gaseous tris(diethylamido)gallium (Ga(NEt2)3), N atom (bonded to 2 C and Ga; one of 3 alike), single molecule in vacuum by PBEsol ΔSCF on r2SCAN+rVV10 geometries (remark: its lab check passed, but lacked some of these elements) -> N 1s binding energy (referenced to the vacuum level, calibrated to one measured line) 403.29 eV, EB(N 1s) − EB(N 1s of N bonded to 3 H in gas-phase NH3) -2.23 eV
isolated system of one neutral beryllium atom and one neutral magnesium atom, energetically lowest electronic state obtained by scalar-relativistic r2SCAN -> energy of the second-lowest electron configuration found relative to the lowest at r = 0.7 Å 0.74 eV, energy of the second-lowest electron configuration found relative to the lowest at r = 1.2 Å 0.97 eV, energy of the second-lowest electron configuration found relative to the lowest at r = 1.3 Å 0.67 eV, energy of the second-lowest electron configuration found relative to the lowest at r = 1.4 Å 0.35 eV, energy of the second-lowest electron configuration found relative to the lowest at r = 1.5 Å 0.03 eV, energy of the second-lowest electron configuration found relative to the lowest at r = 1.6 Å 0.28 eV
transfer of one HN(CH3)2 ligand from adsorbed Ti(HN(CH3)2)(NH2) onto the N/Ti-terminated TiN(100) surface to leave adsorbed Ti(NH2) by rev-vdW-DF2 (remark: this method puts whole depositions too far uphill) -> ΔrE for separately adsorbed species 0.41 eV
amorphous indium gallium zinc oxide with an atomic ratio of In:Ga:Zn = 1:1:2, O atom (bonded to 2 In and 2 Zn; 2.97 Å from the defect) at interstitial H (charge -1; as H on metal; nearest metals Zn at 1.7 Å, Ga at 1.7 Å, Zn at 2.9 Å, Zn at 3.0 Å and In at 3.3 Å) by LAK on r2SCAN geometries (remark: such values missed their lab check; a learned potential made the glass; usually not the lowest form at this charge; includes a lasting rearrangement of the glass) -> electric quadrupole coupling constant C_Q of the O-17 nucleus -1.51 MHz
amorphous indium gallium zinc oxide with an atomic ratio of In:Ga:Zn = 1:3:2, Zn atom (bonded to 5 O; 3.10 Å from the defect) at an O vacancy (charge +2; the missing O was bonded to 1 In, 1 Ga and 1 Zn; nearest metals Zn at 2.4 Å, In at 2.5 Å, Ga at 2.8 Å, Zn at 3.1 Å and Zn at 3.3 Å) by r²SCAN (remark: such values missed their lab check; a learned potential made the glass) -> QCC C_Q for Zn-67 23.7 MHz, asymmetry parameter of the nuclear quadrupole interaction 0.51
Al(CH3CH(CH2)CH3)Cp adsorbed on Al-terminated RuAl(100) by optB88-vdW//rev-vdW-DF2 (remark: the same calculation in rev-vdW-DF2 missed its lab check) -> energy of formation from Al(s), CH4(g) and H2(g) 7.01 eV
adsorbed layer of (CH3)3CN on Al-terminated Al3Ta(110), in-plane cell area 1.4 nm² by r2SCAN+rVV10//rev-vdW-DF2 (remark: not checked against measurements) -> ΔEf per adsorbate at θ = 0.7 nm⁻² (ref. CH4(g), NH3(g), H2(g)) 1.92 eV, ΔEf per adsorbate at θ = 1.4 nm⁻² (ref. CH4(g), NH3(g), H2(g)) 1.88 eV, ΔEf per adsorbate at θ = 2.2 nm⁻² (ref. CH4(g), NH3(g), H2(g)) 2.03 eV, ΔEf per adsorbate at θ = 2.9 nm⁻² (ref. CH4(g), NH3(g), H2(g)) 2.11 eV, ΔEf per adsorbate at θ = 3.6 nm⁻² (ref. CH4(g), NH3(g), H2(g)) 2.35 eV, ΔEf per adsorbate at θ = 4.3 nm⁻² (ref. CH4(g), NH3(g), H2(g)) 2.59 eV
wurtzite GaN doped with 16.7% Dy on the cation sites, zero stress, one Ga40Dy8N48 special quasirandom structure (SQS), single-domain by r²SCAN (remark: not checked against measurements) -> stress-form piezoelectric constant (e33) 1.19 C/m2, stress-form piezoelectric constant (e31) -0.52 C/m2, stress-form piezoelectric constant (e15) -0.31 C/m2, effective thin-film piezoelectric coefficient e31,f -0.98 C/m2
silicon, substitutional Ta dopant (Ta_{Si}), q = +1, Ta relaxed off-site, no electron–phonon scattering, defect density 1e20 cm⁻³ by PBEsol (partly with r2SCAN force constants) + T-matrix and Boltzmann transport (remark: the same calculation in r2SCAN missed its lab check on dopants that give free carriers; from a small supercell, whose images affect the defect strongly) -> phonon thermal conductivity at 300 K with the defect's mass mismatch but unchanged force constants 52.4 W m⁻¹ K⁻¹, lattice thermal conductivity at 300 K with defect scattering from force-constant changes only 68.2 W m⁻¹ K⁻¹
gas-phase reaction MoO2Br2 + SiH(NH2)3 → MoH(O)2Br + SiBr(NH2)3, second reactant: a molecular model of a hydride on nitride; surface modeled: silicon nitride by PW6B95-D3(BJ)//ωB97X-D3(BJ) (ωB97X-V for some structures) (remark: not checked against measurements; the saddle lies below the separated products; another of the model's groups binds in the highest saddle, which may lie too low) -> 298 K activation enthalpy for the singlet channel measured from the separated-reactant asymptote 13.0 kJ/mol
bare TiN(100) versus amorphous SiO2 with 4.1 OH per nm², initial uptake of MoOCl4 after the inhibitor butanal (100 Pa; a layer with a one-molecule gap in each cell wherever it stays), precursor at 10 Pa by transition-state theory on optB88-vdW//r2SCAN+rVV10 (no better than guessing on published processes) (remark: r2SCAN+rVV10 missed its lab check on sticking probabilities; first steps on ideal surfaces, not a film's selectivity; one patch of a glass that a learned potential made; the limits are for a further step that takes 1 s or no time; the slab has a lower form; this approach missed its lab check on selectivity; uptake on TiN(100) is rough) -> lower-bound estimate of the decadic logarithm of the uptake-rate ratio of TiN(100) to SiO2 at 550 °C 0.3, upper limit of lg(R_TiN(100)/R_SiO2) at T = 550 °C 2.4
2H-tungsten diselenide (P63/mmc), N–P complex (N_{Se}–P_{Se}), 2H structure, lattice parameters fixed at measured values, net charge 0 by r²SCAN (remark: such values missed their lab check, which had only other elements) -> ΔEB(W 4f) w.r.t. perfect bulk (initial-state approx., 1 atom, 1.5 Å from defect center) 0.00 eV, ΔEB(W 4f) w.r.t. perfect bulk (initial-state approx., 1 atom, 2.7 Å from defect center) 0.06 eV, ΔEB(W 4f) w.r.t. perfect bulk (initial-state approx., 1 atom, 2.8 Å from defect center) -0.26 eV, selenium 3d initial-state core-level shift (CLS) in binding energy with respect to the pristine crystal, for the one atom with the lower value among 2 inequivalent types 2.8 Å from the center of the defect -0.15 eV, initial-state Se 3d core-level binding energy shift relative to the pristine crystal for an atom 2.8 Å from the defect center (higher value of 2 inequivalent site types at that distance) -0.02 eV, ΔEB(Se 3d) w.r.t. perfect bulk (initial-state approx., 1 atom, 3.3 Å from defect center) -0.12 eV
SiH3SiH2 on Rh(211) by rev-vdW-DF2 (remark: this method missed its lab check; some starts fell apart, so it may be short-lived) -> reaction energy of formation from gaseous SiH4 and gaseous H2 -2.64 eV
tungsten (Im-3m), freestanding [100]-oriented nanowire, 0.76 nm in diameter,, 9 atoms per unit cell, T = 300 K, transport along the wire axis by RPBE on rescaled r2SCAN geometries (remark: not checked against measurements) -> ballistic conductance at E − EF = -0.2 eV 9.50 G₀, ballistic conductance at E − EF = -0.1 eV 11.9 G₀, ballistic conductance at E − EF = +0.1 eV 11.2 G₀, ballistic conductance at E − EF = +0.2 eV 9.30 G₀
α-aluminum oxide (R-3c), P in an interstitial position (P_{i}) by DD-RSH-CAM (remark: a lower state may be missing; not converged with the cell's size; the host's gap may be too wide; this method missed its lab check) -> (4+/3+) defect level above the top of the valence band 3.28 eV, (4+/3+) defect level below the bottom of the conduction band 6.70 eV, (3+/+) defect level above the top of the valence band 6.02 eV, (3+/+) defect level below the bottom of the conduction band 3.96 eV, (+/−) defect level above the top of the valence band 6.95 eV, (+/−) defect level below the bottom of the conduction band 3.03 eV
wurtzite-type ZnO(10-10), clean surface, reaction Zn* + Al(C2H5)3(g) → [1 Al in Zn's place, with 1 C2H5 adsorbed]* + Zn(C2H5)2(g) at a top Zn atom (originally bonded to 3 O), surface area of 1.34 nm² per cell by r2SCAN+rVV10 (remark: not checked against measurements) -> conversion energy ΔE_conv -2.84 eV